First-principles data

We ran DFT-PBEsol on monoclinic Pb2CdS2Se (space group Cm) ((001) in-plane biaxial strain of +3%) and found that its elastic strain energy is 10.15 meV per atom and its mean in-plane stress (negative in compression) is 2.017 GPa. We ran r²SCAN+rVV10 on monoclinic TlCdFBr2 (space group P21/m) ((001) in-plane biaxial strain of -1%) and found that its elastic strain energy is 0.758 meV per atom and its mean in-plane stress (negative in compression) is -0.438 GPa. When orthorhombic Bi4Se3O4 (space group Amm2) ((010) in-plane biaxial strain of -3.6%) is calculated with SevenNet-0 (machine-learned potential), the elastic strain energy is 16.82 meV per atom and the mean in-plane stress (negative in compression) is -3.839 GPa. We ran r²SCAN+D3(BJ)-ATM on rhombohedral Al6Si5 (space group R-3c) ((0001) in-plane biaxial strain of -1.6%) and found that its elastic strain energy is 5.374 meV per atom and its mean in-plane stress (negative in compression) is -2.873 GPa. We ran EAM (force field) on rhombohedral Ti3Mg2 (space group R-3m) ((0001) in-plane biaxial strain of -2.4%) and found that its elastic strain energy is 16.02 meV per atom and its mean in-plane stress (negative in compression) is -5.720 GPa. When monoclinic La4N2S3 (space group C2/c) (ε_[010] = -1.5%, uniaxial) is calculated with PET-MAD-S 1.6 (machine-learned potential), the elastic strain energy is 1.733 meV per atom and the uniaxial tensile stress (negative in compression) is -1.565 GPa. We ran DFT-PBEsol on cubic indium(III) nitride (space group F-43m) ((110) in-plane biaxial strain of -4.5%) and found that its elastic strain energy is 46.64 meV per atom and its mean in-plane stress (negative in compression) is -10.58 GPa. When rhombohedral gallia (space group R3m) (-1.5% equibiaxial strain in (0001), other strain components zero) is calculated with DFT (r2SCAN), the elastic strain energy is 9.139 meV per atom and the mean in-plane stress (negative in compression) is -9.333 GPa. We ran DFT (LDA) on MgAlIn2 (space group I-4m2) (+3% biaxial strain in the (001) plane, other dimensions held) (remark: doubtful) and found that its elastic strain energy is 11.40 meV per atom. We ran DFT (r2SCAN) on cristobalite-type aluminum orthophosphate (space group I-4) (ε_[100] = +2.25%, uniaxial) and found that its elastic strain energy is 0.654 meV per atom and its uniaxial tensile stress (negative in compression) is 1.151 GPa. We ran DFT-PBEsol on monoclinic NaGaAs (space group C2/m) (+2.25% [001]/[010] shear strain) and found that its elastic strain energy is 0.410 meV per atom and its τ is 0.258 GPa. We ran PET-MAD-S 1.6 (machine-learned potential) on monoclinic Zn2Sn2As3Sb (space group C2) ((001) in-plane biaxial strain of -0.8%) and found that its elastic strain energy is 1.082 meV per atom and its mean in-plane stress (negative in compression) is -0.810 GPa. When MgHgS2 (space group P3m1) (+0.75% uniaxial strain along [1-100]) is calculated with DFT (r2SCAN), the elastic strain energy is 0.210 meV per atom and the uniaxial tensile stress (negative in compression) is 0.369 GPa. We ran r²SCAN+D3(BJ) on NbP2 (space group C2/m) (-0.5% biaxial strain in the (001) plane) and found that its elastic strain energy is 0.786 meV per atom and its mean in-plane stress (negative in compression) is -1.621 GPa. We ran DFT (LDA) on Mg2ZnAs2 (space group P3m1) (-0.75% biaxial strain in the (0001) plane) and found that its elastic strain energy is 1.029 meV per atom and its mean in-plane stress (negative in compression) is -1.155 GPa. We ran DFT (LDA) on Cs2HgGeSe4 (space group I-42m) (-3.6% uniaxial strain along [110], other dimensions held) and found that its elastic strain energy is 4.577 meV per atom and its uniaxial tensile stress (negative in compression) is -1.348 GPa. We ran DFT (LDA) on rhombohedral GaAlPAs (space group R3m) (ε_[0001] = -3%, uniaxial) and found that its elastic strain energy is 8.888 meV per atom and its uniaxial tensile stress (negative in compression) is -4.431 GPa. We ran DFT (r2SCAN) on Ruddlesden–Popper Sr3Ti2O7 (space group I4/mmm) ((001) in-plane biaxial strain of -0.8%) and found that its elastic strain energy is 1.665 meV per atom and its mean in-plane stress (negative in compression) is -2.626 GPa. When hexagonal Ba2LiAuAs2 (space group P-6m2) ((10-10) in-plane biaxial strain of -1%) is calculated with hybrid DFT (HSE06), the elastic strain energy is 1.623 meV per atom and the mean in-plane stress (negative in compression) is -0.990 GPa. When hexagonal WMo3Se8 (space group P-6m2) (ε_[11-20] = -1.5%, uniaxial) is calculated with GFN1-xTB (tight binding) (remark: doubtful: it relaxed to a cell whose proportions differ from the given one's by over 8%), the elastic strain energy is 1.934 meV per atom and the uniaxial tensile stress (negative in compression) is -2.122 GPa. We ran DFT (r2SCAN) on trigonal KGeO6I (space group P312) (ε_[1-100] = -1.2%, uniaxial) and found that its elastic strain energy is 1.048 meV per atom and its uniaxial tensile stress (negative in compression) is -1.893 GPa. We ran DFT (r2SCAN) on orthorhombic Al2BP3 (space group Imm2) (+2.25% equibiaxial strain in (001), other strain components zero) and found that its elastic strain energy is 12.49 meV per atom and its mean in-plane stress (negative in compression) is 4.970 GPa. We ran DFT-PBEsol on orthorhombic Mg3ZnO4 (space group Cmmm) ((001) in-plane biaxial strain of +2.4%) and found that its elastic strain energy is 11.02 meV per atom and its mean in-plane stress (negative in compression) is 8.065 GPa. We ran DFT-PBEsol on rhombohedral CsIrTe2 (space group R-3m) (uniaxial [0001] strain of +2.25%, laterally clamped) and found that its elastic strain energy is 2.585 meV per atom and its uniaxial tensile stress (negative in compression) is 1.207 GPa.